Calculated properties

crystal	space group	system	method	remark	result
reactant complex of the gas-phase protolysis MoCp2Cl2 + HI → MoCp2ClI + HCl	-	singlet	r2SCAN-D4//ωB97X-D3(BJ)	not checked against measurements	enthalpy at 298 K relative to the separated reactants -37.2 kJ/mol
layered hexagonal phase of AlN containing calcium at 16.7% and silicon at 16.7% of the cation sites, constrained to stay flat	-	clamped to the wurtzite phase's (0001) plane at +2% biaxial strain, one quasi-random Al32Ca8Si8N48 cell	r2SCAN+rVV10	-	effective coordination number of Al 3.7; mean bond length of Al 1.880 Å; effective coordination number of Ca 4.6; mean bond length of Ca 2.201 Å; effective coordination number of Si 3.5; mean bond length of Si 1.751 Å
SrF2 (111) surface	-	reaction Sr(py)* + pyridine(g) → Sr(py)2* (py = pyridine) at a top Sr atom (originally bonded to 7 F), 1.29 nm² cell	rev-vdW-DF2//r2SCAN+rVV10	not checked against measurements; a state may be metastable; crowded by its periodic images	reaction energy of the ligand's uptake -0.23 eV
Mo in place of one Ti atom 2.8 Å below the Si/Ti-terminated C54-TiSi2(131) surface	-	axes a < b < c	rev-vdW-DF2	-	height of Mo above the clean surface's top atoms -2.87 Å; displacement of Mo from the lattice site 0.04 Å; distance from Mo to the nearest Si 2.55 Å; Bader charge of Mo 0.15 e; largest displacement of a host atom 0.06 Å
shorted metal-ferroelectric-metal structure of Pca2_1 HfO2(001) with Mo(110) as top and bottom electrodes	-	8 cation planes thick, bcc Mo strained to fit the film, abrupt single-domain model, polarization counted from cubic fluorite, with 1/2 O removed for each outermost cation at its top interface, at the top electrode	r2SCAN+rVV10	this method missed its lab check; includes any change in the interface's bonding	change in the electron barrier on polarization switching (pointing away from the electrode minus toward it) 0.72 eV; effective screening length 0.060 Å
bare Cu2O(111)	-	surface Cu atom (bonded to O, and to F of the adsorbate; 1.1 Å below the adsorbate-free surface's top heavy atom; one of 4 alike) beside reacted NF3 (split into NO (with O from the slab, with no bond to the surface) and 3 × F (on Cu)), coverage 0.81 per nm²	HSE06 ΔSCF on r2SCAN+rVV10 geometries	its lab check passed, but had no case like this; another termination may be more stable; the surface is metastable, as it has a lower form; includes a rearrangement of the slab; other products may be lower; less sure, as electrons probably drifted into a level that the hole pulls down; less sure for a transition metal in a compound	core-level Cu 2p3/2 binding-energy shift (relative to the substrate's own line) -0.59 eV
β-Si3N4 (0001) with surface densities of 6.0 nm⁻² for NH2 and 6.0 nm⁻² for NH	-	intact adsorbed Ru(EtCp)2, coverage 0.67 per nm²	r2SCAN on r2SCAN+rVV10 geometries	-	shift of the vacuum level by the adsorbate (relative to the adsorbate-free surface) 0.05 eV
normal As-As bond close to the interface between Al2O3 and the As-terminated GaAs(001) surface	-	1.0 Å into the GaAs from interface 1, the upper As-terminated (001) face of GaAs against Al2O3, total charge 0, reaction: As-As + NH3 → As-NH2 + H-As	r2SCAN+rVV10	one path at one site in one model; not checked against measurements	forward barrier 1.94 eV
gaseous Cu(NH2)	-	name: amidocopper	binary-encounter-Bethe (BEB) theory on G0W0 levels//ωB97X-D3(BJ)	not checked against measurements	total electron-impact ionization cross section at 70 eV 6.95 Å²; total electron-impact ionization cross section at 100 eV 7.17 Å²; total electron-impact ionization cross section at 200 eV 6.52 Å²; total electron-impact ionization cross section at 500 eV 4.48 Å²; total electron-impact ionization cross section at 1000 eV 2.93 Å²
non-crystalline Zr2Al2O7	-	one triplet O2 molecule, at one cell's lowest site, centred 2.56 Å from the nearest atom of the undisturbed glass, closest contact O to Al 2.24 Å	PBE0-D3(BJ) on r2SCAN+rVV10 geometries	not checked against measurements; a learned potential made the glass; the search can miss sites where the gas takes an electron or reacts	solution energy (from the free gas, negative if bound) 1.10 eV
Ga-Zn-O in the amorphous phase (Ga:Zn at. ratio 5:1)	-	O atom (bonded to 2 Ga and 1 Zn; 3.07 Å from the defect) at interstitial H (charge -1; as a hydroxyl; nearest metals Zn at 2.5 Å, Ga at 2.5 Å, Ga at 2.6 Å, Ga at 2.6 Å and Ga at 2.8 Å)	r²SCAN	not checked against measurements; a learned potential made the glass; metals trap two of the electrons; without the cell's charged background, about 0.2 eV higher per unit of positive charge; with the core hole its sign may differ	initial-state O 1s binding-energy shift (relative to its element's mean in the defect-free film) -0.17 eV; initial-state O 1s binding-energy shift (relative to the same atom without the defect) 0.20 eV
a 5-atom Zn cluster on bare GaN(10-10)	-	lowest form found, unreacted with the surface	r2SCAN+rVV10	this method missed its lab check	binding energy per atom against isolated adatoms (positive if bound) 0.26 eV; energy to detach one atom as an isolated adatom 0.70 eV; energy per atom relative to the bulk metal 0.23 eV; binding energy per atom against free atoms (positive if bound) 1.46 eV; energy to split into adsorbed clusters of 3 and 2 atoms 1.21 eV
aqueous-phase reaction of HF plus H3O⁺ with the tin silicate model cluster Sn(OH)3–OSi(OH)3 that breaks the Sn–O bond	-	3 further explicit waters, etchant at 1 mol/L, its parts already together, a path on which the metal first binds the new group	r2SCAN-D4/SMD//B3LYP-D4	this method missed its lab check; the change with temperature is unreliable; the metal has fewer neighbors than in many solids, so may react far more easily than its film; the metal may hold too few waters; ωB97M-V's barriers on metals are below measured ones; forms with a further bridge, which can be much lower, were left out	log10 of the Eyring rate per bond in s⁻¹ (80 °C, 1 mol/L of preassociated etchant) 3.4
Al(C2H5)2* + CuI* → Al(C2H5)2I* + Cu* on Al/Cu-terminated θ-CuAl2(101)	-	-	RPBE//rev-vdW-DF2	this method puts whole depositions too far uphill; a bond is so stretched that an adsorbate may be little more than its pieces	reaction energy (each species adsorbed separately) -0.13 eV
amorphous InGaZnO_x (In/Ga/Zn molar ratio 5/1/6)	-	O atom (bonded to 1 In, 1 Ga and 2 Zn; 2.92 Å from the defect) at an O vacancy (charge 0; the missing O was bonded to 2 In and 2 Zn; nearest metals In at 1.8 Å, In at 1.9 Å, Zn at 2.0 Å, Zn at 2.6 Å and Ga at 3.7 Å)	r²SCAN	not checked against measurements; a learned potential made the glass; with the core hole its sign may differ	initial-state O 1s binding-energy shift (relative to its element's mean in the defect-free film) 0.60 eV; initial-state O 1s binding-energy shift (relative to the same atom without the defect) 0.11 eV
monoclinic gallium(III) oxide	-	pair made of N replacing O and Ge replacing Ga, charge +1, spin 1/2, on the Ga site with 4 O at a mean 1.84 Å and the O site with 3 Ga at a mean 1.87 Å, about C1 symmetry, nucleus: N with 1 Ge at 1.83 Å and 2 Ga at 1.91 to 2.01 Å, part of the defect and with the most spin	PBEsol on HSE06 geometries	-	isotropic ¹⁴N hyperfine coupling a 24.5 MHz; axial ¹⁴N hyperfine coupling b (A∥ = a + 2b) 35.9 MHz; quadrupole coupling eQVzz/h of ¹⁴N 2.79 MHz; net spin on the atom (in its Voronoi cell) 0.753 electrons
SiO2(101) (α-cristobalite, 4.9 single silanols/nm²)	-	reaction O-Si(SiCl3)Cl2* + OH → O-Si(SiCl3)Cl(OH)* + Cl (ligand's substitution by a radical; following O-H* + Si2Cl6 → O-Si(SiCl3)Cl2* + HCl; the grafted Si is bonded to one O of the surface; SiCl3 = trichlorosilyl), 1.63 nm² cell	HSE06-D3(BJ)//r2SCAN+rVV10 with a ωB97M-V cluster correction	not checked against measurements	adsorption energy before reaction (negative if bound) -0.12 eV; reaction energy (from the separated reactants to the separated products) -0.80 eV; reaction energy (from the separated reactants to the adsorbed products, before desorption) -0.96 eV; desorption energy of the gaseous product 0.16 eV
cubic hafnium nitride	Fm-3m, #225	interstitial Cl (Cl_i) diffusion, at rest Cl takes a site of N and pushes that atom out, under 1 bar of Cl2, as if the solution stayed dilute and no compound formed	RPBE + harmonic transition-state theory on rescaled r2SCAN geometries and vibrations	not checked against measurements; the small cell strains the interstitial, raising its energy; the small cell strains the saddle, raising its energy	log10 of the permeability in atoms/(m s) (100 °C) -107.0; log10 of the permeability in atoms/(m s) (400 °C) -51.5; log10 of the permeability in atoms/(m s) (800 °C) -25.8
SiH4 adsorbate on RhSi(011) in the MnP structure type (axis setting b < a < c), Si-terminated and precovered with 10.1 F atoms per nm²	-	1.58 nm² cell	rev-vdW-DF2	the surface itself rearranges; the layer rearranges into a lower form than its reference; an adsorbed state may be short-lived; it may split as it lands; may include a further rebuilding of the surface	shortest bond from adsorbate H to surface Rh 1.89 Å; longest Si-H bond length within the adsorbate 1.58 Å
amorphous InGaZnO_x (In/Ga/Zn molar ratio 3/2/1)	-	Ga atom (bonded to 4 O; 3.48 Å from the defect) at an O vacancy (charge 0; the missing O was bonded to 1 In, 1 Ga and 1 Zn; nearest metals Zn at 1.5 Å, Ga at 1.7 Å, In at 2.5 Å, In at 3.1 Å and Ga at 3.4 Å)	r²SCAN	not checked against measurements; a learned potential made the glass; with the core hole its sign may differ	initial-state Ga 1s binding-energy shift (relative to its element's mean in the defect-free film) 0.27 eV; initial-state Ga 1s binding-energy shift (relative to the same atom without the defect) 0.00 eV
gaseous Ru(OH)4	-	name: tetrahydroxoruthenium	binary-encounter-Bethe (BEB) theory on G0W0 levels//ωB97X-D3(BJ)	not checked against measurements	peak total electron-impact ionization cross section 14.0 Å²; electron energy at the peak of the ionization cross section 90 eV
gas-phase dissociative electron attachment e⁻ + Cr(CO)5(NCMe) → Cr(CO)5⁻ + MeCN	-	NCMe: acetonitrile	B2GP-PLYP-D3(BJ)//ωB97X-D3(BJ)	not checked against measurements; spin-contaminated	thermochemical threshold energy at 0 K -0.24 eV
Si replacing Ga near the interface of an amorphous SiO2 layer on amorphous InGaZnO4	-	3.0 Å into the amorphous InGaZnO4 from interface 2, at a site bonded to 4 O, Fermi level at the VBM of amorphous InGaZnO4, against Si and α-Ga	HISS	one site in one model; a hybrid's energy for a metal is a doubtful reference; not checked against measurements	formation energy (charge +1) -6.00 eV
12.5% Ce-substituted polar orthorhombic ZrO2 (Pca21) with layer-by-layer dopant filling of adjacent cation planes normal to a	-	stress-free, Zr28Ce4O64 cell, single domain, axis 1 the long one and 3 along the polarization as counted from fluorite	r²SCAN	not checked against measurements	piezoelectric constant d33 -3.1 pm/V; piezoelectric constant d31 -3.4 pm/V; piezoelectric constant d32 -3.4 pm/V; piezoelectric constant d15 -3.3 pm/V; piezoelectric constant d24 8.9 pm/V; piezoelectric constant d33,f of a clamped film (along c) -5.22 pm/V